Calculated properties

1. reaction CH4* → CH3* + H* on Al-terminated θ-CuAl2(001) precovered with 4.1 CH3 per nm², 1.46 nm² cell: rev-vdW-DF2 (remark: the surface itself rearranges) transition-state C–H bond length for the bond being broken 1.48 Å, ν_imag of the transition state (magnitude, slab frozen) 1371 cm^-1, q_Bader(ads) at the TS -0.81 e, zero-point energy correction to the forward activation energy -0.14 eV
2. gas-phase reaction Ir(EtCp)(CO)2 + H2 → IrH(CO)2 + EtCpH: ωB97M(2)//PBE0-D3(BJ) (remark: not checked against measurements) ΔrH(298 K) 239.7 kJ/mol
3. reaction Mo(CH2CHCH2)Cp(CO)2* → Mo(cyclo[CCHCHCHCH])(CH2CHCH2)(CO)2* + H* on Mo(110) precovered with 4.6 H per nm², 1.75 nm² cell: rev-vdW-DF2 (remark: the barrier may be far too high, as the path may not begin at the reactant's lowest pose) transition-state C–H bond length for the bond being broken 1.46 Å, ν_imag of the transition state (magnitude, slab frozen) 901 cm^-1, q_Bader(ads) at the TS -3.15 e, zero-point energy correction to the forward activation energy -0.17 eV
4. gaseous ZrHCl⁻, anion of: chlorohydridozirconium: ωB97M-V//ωB97X-D3(BJ) ground state multiplicity M 2
5. CH3C(O)2N/Cu(111): RPBE//rev-vdW-DF2 (remark: the same calculation in rev-vdW-DF2 missed its lab check; some starts fell apart, so it may be short-lived) energy of formation from CH4(g), NH3(g), H2O(g) and H2(g) 6.52 eV
6. β-Si3N4(0001) surface with 6.0 NH2 and 6.0 NH groups per nm², intact adsorbed CH2, coverage 0.67 per nm²: r2SCAN on r2SCAN+rVV10 geometries (remark: at best metastable, as a reacted form is lower) ΔE_vac relative to the adsorbate-free surface 0.56 eV
7. ruthenium monosilicide (Pm-3m, No. 221), in tension along [100], other stresses relaxed: r²SCAN (remark: past the first instability in r2SCAN) smallest ruthenium–ruthenium separation at maximum stress between atoms that were neighbours at zero strain 2.84 Å, maximum Ru-Ru distance at maximum stress among pairs that are neighbors at zero strain 3.23 Å, smallest silicon–silicon separation at maximum stress between atoms that were neighbours at zero strain 2.84 Å, maximum Si-Si distance at maximum stress among pairs that are neighbors at zero strain 3.23 Å, smallest ruthenium–silicon separation at maximum stress between atoms that were neighbours at zero strain 2.57 Å, d_max(Ru–Si) at peak stress over pairs that are neighbors at zero strain 2.57 Å
8. a-In-Ga-O (cation ratio In:Ga = 1:5), O atom (bonded to 1 In and 2 Ga; 4.00 Å from the defect) at interstitial H (charge -1; as H on metal; nearest metals Ga at 1.7 Å, In at 2.3 Å, Ga at 2.5 Å, In at 2.8 Å and In at 3.1 Å): r²SCAN (remark: not checked against measurements; a learned potential made the glass; usually not the lowest form at this charge; without the cell's charged background, about 0.2 eV higher per unit of positive charge; with the core hole its sign may differ) initial-state O 1s core-level binding energy shift relative to the O average in the defect-free film -1.02 eV, initial-state O 1s core-level shift (CLS) from the same atom's binding energy in the pristine structure -0.13 eV
9. Cl diffusion away from the bulk at the Al-terminated RuAl(100) surface, 1.4 Cl atoms/nm², from its most stable site 2.15 to 4.3 Å deep to that up to 2.15 Å deep: rev-vdW-DF2 (remark: not checked against measurements; the saddle leads to a state with a displaced host atom) zero-point-exclusive overall barrier height 0.71 eV, ΔZPE‡ -0.02 eV, pre-exponential factor at 300 °C 7.6e+12 s⁻¹
10. Si3H8 adsorbate on Si-terminated TaSi2(10-12) bearing 6.5 I atoms nm⁻², 1.53 nm² cell: RPBE//rev-vdW-DF2 (remark: the search may have missed a lower arrangement of the layer; a rough estimate, and no saddle) energy barrier for the molecule to penetrate the adlayer, relative to the gas phase 3.26 eV
11. HfZrO4 (Pc), Al on Hf's site, polar orthorhombic phase, Hf and Zr in alternate (001) planes, charge 0, spin 1/2, about C1 symmetry, nucleus: Al with 6 O at 1.90 to 2.00 Å, part of the defect, 1.97 Å from the atom with the most spin: HSE (remark: a lower, rearranged state exists; the isotropic part lacks core polarization) aluminum-27 A-tensor principal value closest to zero -22.9 MHz, intermediate-magnitude principal component of A(²⁷Al) -25.6 MHz, largest-magnitude principal value of the ²⁷Al hyperfine tensor -25.9 MHz
12. a (110) superlattice of perovskite SrTiO3 and BaTiO3, 3 and 1 cation planes in turn, stress-free, space group Pm, pseudocubic axes a ≤ b, single domain at 0 K and fixed strain: GGA-PBEsol (remark: the same calculation in r2SCAN+rVV10 missed its lab check; functionals disagree over twofold along one direction; functionals disagree on how polar it is; the cell is polar, so this may be a frozen ferroelectric's response; its symmetry isn't settled; omits the quantum motion that keeps real SrTiO3 non-polar) mean static relative permittivity 192, out-of-plane static relative permittivity 174, static dielectric constant along a 145, static permittivity in the b direction 145, c-axis static dielectric constant 286
13. elementary step CH2C(O)CHCHCHCH* + * → CH2C(O)CHCCHCH* + H* on Rh(111): rev-vdW-DF2 (remark: this method missed its lab check) intrinsic activation energy of the surface step, from the adsorbed reactant 0.48 eV
14. non-crystalline In–Ga–Zn oxide with [In]:[Ga]:[Zn] = 4:1:1, In atom (bonded to 6 O; 3.48 Å from the defect) at an O vacancy holding one H (charge -1; as H on metal; the missing O was bonded to 4 In; nearest metals In at 1.8 Å, In at 2.0 Å, In at 2.6 Å, In at 2.8 Å and In at 3.4 Å): r²SCAN (remark: such values missed their lab check, which had only other elements; a learned potential made the glass; it may ionize in a larger cell; metals trap two of the electrons, and in HSE06 such forms are almost never as stable as charge +1) ¹¹⁵In C_Q 97 MHz, electric field gradient asymmetry parameter 0.08
15. amorphous InGaZnO4 of low density (5.53 g/cm³), O atom (neighbours Ga at 1.94 Å (which has 4 O), Zn at 2.04 Å (4 O), In at 2.26 Å (4 O), In at 2.32 Å (6 O); 2.91 Å from the defect) at an O vacancy holding one H (charge +1; as H on metal; the missing O was bonded to 2 In and 1 Zn; nearest metals In at 1.9 Å, In at 2.0 Å, In at 3.2 Å, Zn at 3.4 Å and In at 3.4 Å): r²SCAN (remark: not checked against measurements; a learned potential made the glass; includes a lasting rearrangement of the glass; without the cell's charged background, about 0.2 eV higher per unit of positive charge; with the core hole its sign may differ) initial-state O 1s core-level binding energy shift relative to the O average in the defect-free film 0.12 eV, initial-state O 1s core-level shift (CLS) from the same atom's binding energy in the pristine structure -0.55 eV
16. AbC CbA-stacked bilayer SnSe2 with antiparallel layer orientation, sites lettered from the bottom, anions in capitals: HSE06-D3(BJ) on r2SCAN+rVV10 geometries (remark: not checked against measurements; sensitive to the layer spacing, which this method didn't relax) relative stacking energy (AbC AcB set to zero) 143.87 meV per unit cell